Relaxed structures from a DFT study of Y on Al's site near the interface of amorphous Al2O3 on amorphous InGa3Zn2O8

They can include metastable forms and reference structures, such as a clean host or a free molecule. Learned potentials proposed many of the starting structures, and made any amorphous part.

A periodic cell (Al51Ga30In10O158YZn20), relaxed in HSE06:
270
Lattice="11 0 0 0 11 0 0 0 25.3497" pbc="T T T"
Ga 8.376 3.933 0.225
O 7.873 9.375 0.227
O 0.284 9.917 0.282
In 2.526 3.906 0.421
Zn 7.558 0.32 0.7
Zn 3.595 0.703 0.696
O 5.611 7.2 0.697
Ga 5.54 5.245 0.943
Ga 9.593 9.097 0.922
Ga 3.444 7.347 0.987
O 3.686 5.478 1.123
O 8.97 5.491 1.131
O 5.785 3.194 1.199
O 1.52 7.733 1.189
In 10.998 6.197 1.263
O 8.996 2.862 1.601
O 2.974 2.322 1.695
Zn 10.943 2.89 1.685
O 3.292 10.126 1.739
O 0.355 1.002 1.752
Zn 1.444 9.727 1.893
O 8.994 10.558 2.136
O 6.282 0.36 2.174
O 9.88 7.813 2.322
O 0.767 4.484 2.363
Ga 6.044 2.099 2.608
Zn 8.311 6.435 2.735
O 3.942 7.83 2.748
O 5.992 5.517 2.772
Ga 10.295 0.397 3.149
O 7.247 8.015 3.057
Zn 8.684 3.695 3.269
Ga 5.622 7.292 3.304
Ga 3.86 9.889 3.448
In 7.291 10.014 3.441
Ga 2.83 2.036 3.48
O 0.386 9.855 3.598
O 4.662 2.54 3.858
O 7.292 2.45 3.911
Zn 4.762 4.578 3.881
O 0.943 6.735 3.883
Ga 10.723 8.099 3.949
O 2.877 0.365 4.13
Ga 1.289 4.819 4.105
O 10.027 1.842 4.305
O 8.691 5.272 4.273
Zn 2.794 7.155 4.272
O 5.433 9.774 4.371
O 1.791 2.972 4.621
O 3.118 5.248 4.656
O 8.61 10.688 4.926
O 2.973 8.925 5.006
O 5.189 7.228 5.133
Zn 1.623 10.355 5.127
Ga 8.308 1.536 5.18
Ga 5.467 2.465 5.568
O 5.899 4.265 5.587
O 10.039 8.046 5.616
O 0.527 4.715 5.833
Zn 10.676 2.939 5.945
Ga 4.642 8.849 5.938
O 6.659 1.194 6.141
In 7.78 5.036 6.154
O 8.722 2.91 6.441
Zn 4.786 5.852 6.365
In 2.391 3.847 6.617
Zn 10.745 6.358 6.562
O 4.045 2.459 6.748
In 9.098 9.578 6.664
O 0.6 10.337 6.704
O 4.562 10.438 6.957
O 7.095 9.159 7.208
O 9.152 5.795 7.415
Ga 6.323 10.808 7.375
O 0.894 2.542 7.547
O 1.31 7.094 7.463
O 6.298 6.003 7.615
O 3.643 5.102 7.723
O 4.231 8.046 7.739
Zn 1.412 0.699 7.787
Ga 0.863 8.792 7.767
O 8.82 0.269 8.04
Ga 4.44 1.899 8.443
In 7.992 2.23 8.364
O 10.107 8.908 8.445
Zn 2.897 6.74 8.634
Ga 3.864 9.779 8.62
O 6.125 1.147 8.702
O 3.138 0.705 8.821
In 6.173 7.799 8.755
Ga 5.431 4.823 8.912
O 2.057 9.468 8.937
O 7.103 3.988 9.064
Zn 8.778 5.115 9.154
O 9.56 3.189 9.402
Ga 0.355 2.794 9.483
O 5.488 9.685 9.588
O 0.25 0.854 9.713
O 4.529 3.266 9.652
O 1.774 4 9.701
Ga 9.592 10.925 9.719
Ga 9.496 7.891 9.838
O 7.788 7.277 9.945
O 4.916 6.285 9.956
O 10.121 6.232 10.227
Zn 1.967 0.028 10.319
Zn 6.306 0.208 10.551
O 8.227 0.942 10.589
O 2.244 6.943 10.577
Ga 3.119 3.326 10.821
O 9.761 9.454 10.927
In 0.838 5.448 10.985
O 3.042 9.795 11.308
O 2.494 1.688 11.456
In 9.064 2.612 11.534
O 0.048 3.428 11.479
Ga 4.413 6.349 11.74
Zn 7.8 6.315 11.712
Ga 2.23 8.295 11.858
O 3.584 4.641 12.038
O 5.366 0.949 12.098
O 8.316 4.479 12.244
O 6.052 6.892 12.411
Zn 3.778 0.007 12.58
Ga 9.828 9.032 12.74
Ga 1.255 1.38 12.829
O 10.4 1.396 12.941
O 8.466 7.812 12.937
O 0.625 8.336 12.894
O 0.727 5.665 13.037
O 3.491 7.473 12.974
Ga 6.197 1.821 13.44
O 2.027 10.888 13.541
O 8.04 2.136 13.616
Ga 6.716 8.181 13.592
O 5.932 3.624 13.658
Y 10.957 3.818 13.701
Zn 4.031 4.082 13.805
O 6.562 9.988 13.842
Al 7.672 4.154 13.873
O 1.742 2.693 13.964
Al 0.75 7.006 14.108
O 9.701 10.041 14.285
Ga 9.396 0.96 14.555
O 7.308 5.693 14.775
Al 3.731 7.504 14.815
O 9.24 4.347 14.861
O 4.171 5.701 15.031
O 10.328 7.197 15.109
O 5.725 7.64 15.149
O 3.406 9.282 15.141
O 5.554 1.346 15.161
O 2.066 6.818 15.214
Al 2.022 10.414 15.233
Al 6.484 10.809 15.368
O 3.365 3.441 15.629
Al 8.835 6.275 15.589
O 10.487 2.106 15.662
Al 5.798 5.839 15.735
Al 9.948 8.9 15.685
Al 1.652 2.575 15.803
O 0.927 4.292 15.843
O 8.095 0.364 15.929
Al 2.544 5.178 15.885
O 2.256 0.939 16.07
O 8.346 8.107 16.054
O 0.6 9.62 16.054
Al 4.855 2.683 16.229
Al 9.728 3.579 16.487
O 5.842 4.135 16.531
O 5.785 9.773 16.581
Al 6.699 8.2 16.773
Al 4.113 9.306 16.795
O 4.059 7.597 17.044
O 8.098 2.872 17.064
O 8.975 5.226 17.073
O 6.661 6.383 17.273
Al 8.037 1.189 17.521
Al 7.321 4.452 17.458
O 2.622 5.319 17.634
O 2.884 10.162 17.601
O 4.384 1.886 17.686
O 1.625 2.579 17.785
Al 1.108 9.595 17.818
Al 2.732 0.991 17.936
O 10.405 3.475 18.212
Al 2.909 6.974 18.198
O 1.462 7.941 18.27
O 10.322 9.12 18.327
O 6.625 0.597 18.376
Al 1.26 4.355 18.361
O 9.484 0.836 18.477
O 6.985 8.555 18.502
O 0.993 0.231 18.611
Al 0.04 1.829 18.588
O 0.179 5.742 18.628
Al 9.528 5.094 19.016
Al 7.331 6.854 19.002
Al 10.817 7.455 19.041
Al 5.208 1.524 19.243
O 7.566 4.784 19.173
O 9.064 6.871 19.218
Al 9.567 10.297 19.413
Al 6.471 10.04 19.459
O 4.784 9.352 19.617
O 3.461 0.905 19.688
O 3.543 6.804 19.813
O 1.97 4.272 20.093
O 6.025 2.895 20.158
O 6.037 6.453 20.15
O 0.585 1.921 20.285
O 8.068 10.162 20.268
Al 1.097 0.169 20.514
Al 6.218 4.698 20.562
Al 4.983 7.846 20.637
O 2.175 9.736 20.618
O 5.777 0.448 20.656
O 9.887 4.68 20.721
O 0.286 7.476 20.749
Al 3.86 10.445 20.701
O 10.53 10.401 20.844
Al 3.033 5.505 20.859
Al 1.421 3.051 21.273
O 4.457 4.601 21.412
Al 6.654 1.802 21.499
O 6.348 8.675 21.528
Al 0.156 5.809 21.591
Al 1.816 8.155 21.57
O 3.692 8.243 21.893
Al 7.719 9.611 21.913
O 8.33 2.355 21.973
O 1.919 6.263 21.983
O 7.266 4.88 22.059
Al 8.938 4.204 22.157
O 1.12 0.426 22.309
O 2.793 2.454 22.269
O 0.553 4.012 22.428
O 4.003 10.934 22.503
Al 10.728 10.21 22.632
Al 4.231 3.392 22.679
O 9.195 9.074 22.742
O 9.882 6.021 22.817
O 7.201 0.132 22.864
O 5.713 2.453 22.864
Al 2.589 0.838 23.071
O 0.911 8.851 23.063
O 5.095 6.425 23.409
Al 8.542 1.407 23.478
Al 6.658 5.788 23.455
Al 4.298 7.938 23.492
Al 5.47 10.829 23.526
Al 9.344 7.484 23.558
O 10.034 0.508 23.896
O 9.33 3.732 23.937
O 7.664 7.136 24.027
Al 0.09 3.991 24.086
O 5.487 9.161 24.124
O 4.116 3.499 24.434
O 2.971 8.046 24.644
O 2.162 0.582 24.721
Al 5.766 2.595 24.78
O 6.707 4.609 24.84
Al 1.135 8.408 24.797
O 5.171 0.872 24.912
O 7.582 1.929 24.88
O 0.972 5.17 25.033
O 10.352 7.722 25
O 0.574 2.619 25.089
Al 6.663 8.209 25.059
Al 0.451 0.778 25.238

A periodic cell (Al51Ga30In10O158YZn20, charge -1, net moment 1 μB), relaxed in HSE06:
270
Lattice="11 0 0 0 11 0 0 0 25.3497" pbc="T T T"
Ga 8.379 3.947 0.223
O 7.881 9.378 0.208
O 0.287 9.917 0.27
In 2.52 3.909 0.434
Zn 7.587 0.329 0.707
Zn 3.595 0.696 0.699
O 5.598 7.199 0.658
Ga 5.536 5.245 0.941
Ga 9.597 9.094 0.918
Ga 3.453 7.356 0.979
O 3.684 5.484 1.111
O 8.982 5.504 1.107
O 5.783 3.195 1.192
O 1.528 7.738 1.176
In 0.014 6.199 1.272
O 9.001 2.867 1.584
O 2.977 2.313 1.687
Zn 10.944 2.876 1.692
O 3.297 10.105 1.719
O 0.354 0.988 1.755
Zn 1.442 9.739 1.894
O 9.001 10.562 2.115
O 6.286 0.356 2.159
O 0.796 4.468 2.338
O 9.886 7.815 2.314
Ga 6.049 2.096 2.602
Zn 8.315 6.425 2.724
O 3.955 7.824 2.742
O 5.997 5.523 2.759
O 7.251 8.017 3.015
Ga 10.288 0.388 3.167
Zn 8.723 3.662 3.286
Ga 5.634 7.293 3.316
Ga 3.868 9.869 3.434
In 7.3 10.015 3.438
Ga 2.839 2.029 3.476
O 0.393 9.851 3.597
O 4.668 2.532 3.849
O 0.949 6.723 3.834
O 7.303 2.443 3.894
Zn 4.78 4.573 3.884
Ga 10.731 8.089 3.945
O 2.885 0.348 4.107
Ga 1.303 4.806 4.09
O 10.022 1.878 4.278
O 8.703 5.268 4.254
Zn 2.796 7.146 4.262
O 5.443 9.75 4.354
O 1.798 2.966 4.609
O 3.126 5.247 4.636
O 8.663 10.691 4.889
O 2.988 8.909 4.999
O 5.215 7.214 5.137
Zn 1.642 10.344 5.129
Ga 8.309 1.532 5.178
Ga 5.467 2.45 5.568
O 5.906 4.25 5.575
O 10.061 8.034 5.617
O 0.534 4.72 5.814
Ga 4.661 8.838 5.937
Zn 10.668 2.952 5.954
O 6.657 1.157 6.099
In 7.797 5.033 6.143
O 8.712 2.912 6.436
Zn 4.809 5.837 6.372
In 2.396 3.849 6.616
Zn 10.765 6.353 6.58
O 4.038 2.441 6.738
In 9.12 9.577 6.659
O 0.631 10.324 6.714
O 4.58 10.426 6.954
O 7.111 9.142 7.187
O 9.169 5.783 7.415
Ga 6.347 10.798 7.373
O 0.892 2.554 7.542
O 1.329 7.079 7.49
O 6.328 5.974 7.612
O 3.66 5.091 7.723
O 4.258 8.031 7.728
Zn 1.418 0.716 7.772
Ga 0.883 8.784 7.786
O 8.816 0.27 8.028
Ga 4.438 1.884 8.436
In 8 2.242 8.376
O 10.123 8.916 8.458
Zn 2.934 6.735 8.636
Ga 3.885 9.764 8.618
O 6.13 1.145 8.686
In 6.205 7.783 8.747
O 3.138 0.684 8.816
Ga 5.458 4.805 8.926
O 2.091 9.41 8.971
O 7.126 3.989 9.137
Zn 8.793 5.138 9.167
O 9.579 3.203 9.4
Ga 0.367 2.796 9.48
O 5.51 9.671 9.585
O 0.258 0.85 9.71
O 4.54 3.246 9.653
O 1.794 3.991 9.707
Ga 9.593 10.918 9.712
O 4.94 6.28 9.94
O 7.824 7.227 9.94
Ga 9.524 7.884 9.852
O 10.199 6.241 10.212
Zn 1.96 0.001 10.306
Zn 6.316 0.208 10.545
O 8.23 0.946 10.585
O 2.372 6.923 10.658
Ga 3.135 3.306 10.826
O 9.755 9.449 10.941
In 0.892 5.445 10.997
O 3.051 9.806 11.33
O 2.508 1.671 11.476
In 9.056 2.633 11.511
O 0.064 3.421 11.488
Zn 7.741 6.31 11.72
Ga 4.328 6.386 11.698
Ga 2.232 8.326 11.908
O 3.57 4.64 12.037
O 5.374 0.968 12.093
O 8.325 4.493 12.27
O 5.993 6.917 12.393
Zn 3.754 0.074 12.56
Ga 9.8 9.024 12.748
Ga 1.225 1.383 12.817
O 10.371 1.405 12.949
O 0.611 8.335 12.912
O 3.469 7.487 13.029
O 8.431 7.809 12.952
O 0.746 5.661 13.053
Ga 6.192 1.83 13.445
O 2.001 10.894 13.544
Ga 6.672 8.19 13.578
O 8.028 2.157 13.658
O 5.926 3.633 13.675
Y 10.938 3.823 13.69
Zn 4.037 4.113 13.801
Al 7.671 4.146 13.89
O 6.545 9.995 13.852
O 1.706 2.685 13.974
Al 0.751 7.004 14.12
O 9.685 10.04 14.293
Ga 9.382 0.965 14.561
O 7.297 5.685 14.791
O 9.243 4.365 14.877
Al 3.716 7.508 14.852
O 4.158 5.703 15.056
O 10.32 7.197 15.11
O 5.539 1.352 15.169
O 5.719 7.641 15.162
O 3.386 9.29 15.169
Al 2.004 10.418 15.23
O 2.048 6.814 15.25
Al 6.468 10.816 15.375
O 3.345 3.44 15.625
Al 8.83 6.272 15.59
O 10.48 2.103 15.68
Al 5.789 5.839 15.745
Al 9.938 8.899 15.683
Al 1.624 2.567 15.802
O 8.082 0.364 15.938
O 0.906 4.287 15.872
Al 2.53 5.168 15.895
O 2.243 0.935 16.081
O 8.345 8.103 16.072
O 0.588 9.621 16.064
Al 4.837 2.687 16.229
Al 9.735 3.589 16.492
O 5.827 4.135 16.548
O 5.774 9.776 16.59
Al 6.693 8.203 16.774
Al 4.102 9.317 16.815
O 4.046 7.604 17.05
O 8.096 2.878 17.067
O 8.968 5.233 17.086
O 6.65 6.385 17.283
Al 8.027 1.194 17.524
Al 7.315 4.453 17.461
O 2.617 5.315 17.643
O 2.875 10.167 17.63
O 4.371 1.889 17.69
O 1.614 2.577 17.795
Al 1.1 9.599 17.825
Al 2.72 0.995 17.942
O 10.398 3.481 18.224
Al 2.896 6.973 18.198
O 1.452 7.943 18.275
O 10.316 9.123 18.342
O 6.616 0.6 18.382
Al 1.245 4.356 18.358
O 9.474 0.845 18.481
O 6.977 8.556 18.506
O 0.977 0.234 18.619
Al 0.031 1.833 18.593
O 0.17 5.748 18.63
Al 9.52 5.098 19.019
Al 7.323 6.856 19.005
Al 10.808 7.459 19.048
Al 5.199 1.524 19.244
O 7.559 4.783 19.177
O 9.055 6.874 19.23
Al 9.565 10.308 19.417
Al 6.464 10.036 19.471
O 4.77 9.354 19.608
O 3.449 0.911 19.696
O 3.535 6.805 19.812
O 1.958 4.276 20.094
O 6.021 2.892 20.157
O 6.028 6.452 20.151
O 0.575 1.925 20.291
O 8.066 10.177 20.268
Al 1.092 0.175 20.517
Al 6.212 4.695 20.561
Al 4.975 7.848 20.629
O 2.164 9.738 20.616
O 5.765 0.446 20.656
O 9.885 4.681 20.721
Al 3.85 10.444 20.7
O 0.281 7.476 20.753
O 10.524 10.408 20.85
Al 3.028 5.505 20.856
Al 1.417 3.054 21.275
O 4.449 4.594 21.402
Al 6.651 1.797 21.499
O 6.349 8.691 21.494
Al 0.154 5.808 21.594
Al 1.811 8.158 21.57
O 3.691 8.255 21.886
Al 7.719 9.618 21.91
O 8.326 2.358 21.965
O 1.919 6.267 21.983
O 7.262 4.879 22.056
Al 8.934 4.206 22.155
O 1.119 0.429 22.31
O 2.789 2.458 22.27
O 0.552 4.017 22.429
O 3.997 10.936 22.5
Al 10.725 10.214 22.636
Al 4.226 3.395 22.68
O 9.192 9.075 22.738
O 9.873 6.02 22.814
O 7.196 0.14 22.853
O 5.709 2.455 22.859
Al 2.587 0.842 23.074
O 0.909 8.855 23.058
Al 6.654 5.791 23.449
O 5.092 6.427 23.364
Al 8.544 1.421 23.477
Al 4.299 7.939 23.483
Al 5.467 10.836 23.52
Al 9.342 7.486 23.557
O 10.029 0.511 23.891
O 9.327 3.722 23.928
O 7.659 7.141 24.014
Al 0.088 3.986 24.088
O 5.493 9.163 24.103
O 4.113 3.505 24.432
O 2.973 8.047 24.63
O 2.16 0.58 24.72
Al 5.761 2.594 24.78
O 6.707 4.616 24.833
Al 1.137 8.41 24.794
O 5.158 0.876 24.9
O 7.574 1.928 24.873
O 0.97 5.17 25.024
O 10.356 7.723 24.991
O 0.57 2.613 25.086
Al 6.666 8.217 25.052
Al 0.452 0.775 25.243
